formula & symmetry & functional & remark & mixing enthalpy with respect to I4/mmm Ca2GeO4 and I4/mmm Ca2PbO4 [meV/atom] \\
\hline
Ca4PbGeO8 & Cmmm, no. 65 & SevenNet-l3i5 (machine-learned potential) & doubtful: the cell and its end members may not have kept one structure & 12.39 \\